r2SCAN meta-GGA gives Al-site Au in the core of the 90° Al-core Shockley partial in AlSb [F$\bar{4}$3m] (Burgers vector 1/6⟨112⟩, line along ⟨110⟩, glide plane (111), core structure: glide set, with the double-period reconstruction, one defect per 17.5 Å of line) a distance between Au and its closest neighboring atom at the core, charge 0 of 2.51 Å, a Löwdin atomic charge of Au at the dislocation core (defect charge state 0) of 0.56 e, a lowest-energy site to core center distance (q = 0) of 3.1 Å and an excess Voronoi volume, in the undecorated dislocation core, of the lowest-energy site for defect charge 0 of 1.4 %.